Calculated properties

Calculations on C_N in h-boron nitride [P6_3/mmc] (at the measured lattice, charge 0, spin 1/2, about D3h symmetry, nucleus: B with 2 N at 1.44 Å and 1 C at 1.51 Å, 1.51 Å from the atom with the most spin, mean of 3 alike) with DD-PBE0 on HSE06 geometries yield an isotropic component of the boron-11 hyperfine interaction of -19.3 MHz, a ¹¹B anisotropic hyperfine constant b (A∥ = a + 2b) of -2.23 MHz, a ¹¹B quadrupolar coupling constant C_Q of 4.19 MHz and a site spin magnetisation (Voronoi-cell integration) of 0.040 electrons.